DFT results

DFT-LDA predicts that H(i) (q = 0) in CdZnSSe (P3m1) (36 atoms per supercell) (remark: doubtful) has a net spin magnetic moment per cell of 0.289 μB and a maximum spin magnetic moment on a single atom of 0.090 μB. r²SCAN predicts that the (010) surface of BaPd2SbBi (Pmm2) (17.1 Å film) has an electronic density of states near the Fermi level (within about 0.2 eV) of 0.526 states/eV per atom.